Calculated properties

## Al(C₂H₅)(CH₃O) on the Al-terminated (110) surface of D0₂₃ ZrAl₃
rev-vdW-DF2 results
d(Al_ads–Zr_surf), shortest: 2.82 Å
nearest-neighbour distance from adsorbate Al to surface Al: 2.86 Å
d(O_ads–Al_surf), shortest: 1.88 Å
Al–C bond distance in the adsorbate: 1.98 Å
d_C–C of the adsorbed species: 1.54 Å
Al–O bond distance in the adsorbate: 1.87 Å